| crystal | symmetry | method | lightness (L*) | colour parameter a* | b* | chroma C* |
|---|---|---|---|---|---|---|
| SrMgZn2 | Pnma | r2SCAN | 87 | 0.00 | 8 | 8 |
| Ag1 Ta4 Te8 | R-3m | r²SCAN+rVV10 | 63 | 5 | 2 | 5 |
| Au5 Sc6 Zn1 | Cmmm | r2SCAN | 67 | 9 | 7 | 11 |
| Rh3Pd | P4/mmm | r2SCAN | 92 | 0.00 | 3 | 3 |
| SrYMg2Au4 | R-3m | r2SCAN | 84 | -5 | 14 | 15 |
| Ag1 Au1 In2 Pd2 Zr2 | P-4m2 | r2SCAN | 70 | 1 | 1 | 2 |
| Ti2NbV2B6 | Cmmm | r2SCAN | 77 | 0.00 | 4 | 4 |
| Sr2PdGa3Ge4 | P-4m2 | r2SCAN | 79 | 0.00 | 5 | 5 |
| Fe1 O4 Sr2 | I4/mmm | r²SCAN+U | 50 | -3 | -10 | 10 |
| Hf1 In1 Ti1 Zn1 | P4mm | r2SCAN | 76 | 1 | 2 | 3 |
| Ag2 Ba1 Bi1 S4 | I-42m | r²SCAN+rVV10 | 64 | -7 | 1 | 7 |
| Al2 La1 Pt1 Zn1 | P4/nmm | r2SCAN | 79 | 0.00 | 5 | 5 |
| Ga1 Ru5 V4 | P4/mmm | r2SCAN | 82 | -1 | -2 | 2 |
| Ge1 Pt1 Te1 | Pmn2_1 | r2SCAN | 77 | 2 | -3 | 3 |
| Cr2 P2 Sr1 | I4/mmm | r2SCAN | 65 | -4 | 4 | 6 |
| C2 Ga1 Ge1 Mn4 | P-6m2 | r2SCAN | 78 | -2 | 5 | 6 |